Calculated properties

Formula & Symmetry & Case & Theory & Remark & Result \\
\hline
Mg2SnSiAs4 & I-4 & - & HSE06 & without LO-TO splitting & ω_max(Γ) 388 1/cm \\
Fe3GaAl2 & P4/mmm & -3.6% biaxial strain in the (001) plane & r²SCAN & - & density of states within about 0.2 eV of the Fermi energy 0.615 states/eV per atom; spin polarization P close to the Fermi level -45.84 %; largest atomic spin magnetic moment 2.713 μB; strain energy 1.784 meV per atom; average in-plane normal stress (+ tensile, − compressive) 7.720 GPa \\
InNbS₄ & P2/c, monoclinic & - & LDA & - & ΔH_f -0.75 eV/atom \\
Cu2CdGeS2Se2 & Fmm2 & -2.4% biaxial strain in the (001) plane & SCAN+rVV10 & - & calculated VBM–CBM gap 0.41 eV \\